Computed values

Q: What does DFT (r2SCAN) give for Ba$_2$Au$_2$Ge (C2/m)?
A: The barium 5d density of states at the Fermi energy per eV per barium atom is 0.31, the gold 5d density of states at the Fermi energy per eV per gold atom is 0.066, the germanium 4s density of states at the Fermi energy per eV per germanium atom is 0.009 and the germanium 4p density of states at the Fermi energy per eV per germanium atom is 0.75.

Q: What does DFT (r2SCAN) give for Sr$_2$BiF$_8$ (Immm)?
A: The strontium 4d density of states at the Fermi energy per eV per strontium atom is 0.018, the bismuth 6s density of states at the Fermi energy per eV per bismuth atom is 0.84, the bismuth 6p density of states at the Fermi energy per eV per bismuth atom is 0.009 and the fluorine 2p density of states at the Fermi energy per eV per fluorine atom is 0.24.

Task: estimate the DFT (r2SCAN) result for Sc$_4$MgRu$_3$ (P4/mmm).
Answer: scandium 3d density of states at the Fermi energy per eV per scandium atom 0.45 and ruthenium 4d density of states at the Fermi energy per eV per ruthenium atom 0.26

Task: estimate the DFT (r2SCAN) result for Sc$_4$Mn$_2$Cu$_3$C$_3$ (C2/c).
Answer: scandium 3d density of states at the Fermi energy per eV per scandium atom 0.41, manganese 3d density of states at the Fermi energy per eV per manganese atom 0.36, copper 3d density of states at the Fermi energy per eV per copper atom 0.059 and carbon 2p density of states at the Fermi energy per eV per carbon atom 0.17

Q: What does r²SCAN+rVV10 give for AgAuBi$_6$ (R$\bar{3}$)?
A: The silver 4d density of states at the Fermi energy per eV per silver atom is 0.062, the gold 5d density of states at the Fermi energy per eV per gold atom is 0.086, the bismuth 6s density of states at the Fermi energy per eV per bismuth atom is 0.031 and the bismuth 6p density of states at the Fermi energy per eV per bismuth atom is 0.58.

Q: What does DFT (r2SCAN) give for Pd6GeSb2 (P-62m)?
A: The palladium 4d density of states at the Fermi energy per eV per palladium atom is 0.33, the germanium 4s density of states at the Fermi energy per eV per germanium atom is 0.071, the germanium 4p density of states at the Fermi energy per eV per germanium atom is 0.30, the antimony 5s density of states at the Fermi energy per eV per antimony atom is 0.18 and the antimony 5p density of states at the Fermi energy per eV per antimony atom is 0.60.

Task: estimate the DFT (r2SCAN) result for Sr3Rh2Zn2 (Pbcm).
Answer: strontium 4d density of states at the Fermi energy per eV per strontium atom 0.40, rhodium 4d density of states at the Fermi energy per eV per rhodium atom 0.39 and zinc 3d density of states at the Fermi energy per eV per zinc atom 0.009

Task: estimate the DFT (r2SCAN) result for Ni$_5$AuSe$_8$ (F$\bar{4}$3m).
Answer: nickel 3d density of states at the Fermi energy per eV per nickel atom 0.57, gold 5d density of states at the Fermi energy per eV per gold atom 0.21 and selenium 4p density of states at the Fermi energy per eV per selenium atom 0.51

Task: estimate the DFT (r2SCAN) result for Mn6Ge5 (C2/m).
Answer: manganese 3d density of states at the Fermi energy per eV per manganese atom 0.56, germanium 4s density of states at the Fermi energy per eV per germanium atom 0.022 and germanium 4p density of states at the Fermi energy per eV per germanium atom 0.22

Task: estimate the DFT (r2SCAN) result for MgHfIn$_2$ (P4/mmm).
Answer: hafnium 5d density of states at the Fermi energy per eV per hafnium atom 0.81, indium 5s density of states at the Fermi energy per eV per indium atom 0.066 and indium 5p density of states at the Fermi energy per eV per indium atom 0.32

Q: What does DFT (r2SCAN) give for La$_4$IrZn (F$\bar{4}$3m)?
A: The lanthanum 5d density of states at the Fermi energy per eV per lanthanum atom is 0.76, the lanthanum 4f density of states at the Fermi energy per eV per lanthanum atom is 0.075, the iridium 5d density of states at the Fermi energy per eV per iridium atom is 0.19 and the zinc 3d density of states at the Fermi energy per eV per zinc atom is 0.006.

Task: estimate the DFT (r2SCAN) result for EuCu6P2 (P4/mmm).
Answer: europium 5d density of states at the Fermi energy per eV per europium atom 0.29, europium 4f density of states at the Fermi energy per eV per europium atom 0.78, copper 3d density of states at the Fermi energy per eV per copper atom 0.11 and phosphorus 3p density of states at the Fermi energy per eV per phosphorus atom 0.34

Q: What does DFT (r2SCAN) give for Fe7Ga12 (P-1)?
A: The iron 3d density of states at the Fermi energy per eV per iron atom is 0.71, the gallium 4s density of states at the Fermi energy per eV per gallium atom is 0.049 and the gallium 4p density of states at the Fermi energy per eV per gallium atom is 0.15.

Task: estimate the DFT (r2SCAN) result for BaCuIn$_6$ (P4/mmm).
Answer: barium 5d density of states at the Fermi energy per eV per barium atom 0.31, copper 3d density of states at the Fermi energy per eV per copper atom 0.049, indium 5s density of states at the Fermi energy per eV per indium atom 0.050 and indium 5p density of states at the Fermi energy per eV per indium atom 0.20

Task: estimate the DFT (r2SCAN) result for Ti2CrGe6 (C222).
Answer: titanium 3d density of states at the Fermi energy per eV per titanium atom 0.61, chromium 3d density of states at the Fermi energy per eV per chromium atom 0.63, germanium 4s density of states at the Fermi energy per eV per germanium atom 0.025 and germanium 4p density of states at the Fermi energy per eV per germanium atom 0.12

Task: estimate the DFT (r2SCAN) result for Sr$_2$CaRuO$_6$ (P2$_1$/c).
Answer: strontium 4d density of states at the Fermi energy per eV per strontium atom 0.078, calcium 3d density of states at the Fermi energy per eV per calcium atom 0.027, ruthenium 4d density of states at the Fermi energy per eV per ruthenium atom 1.80 and oxygen 2p density of states at the Fermi energy per eV per oxygen atom 0.43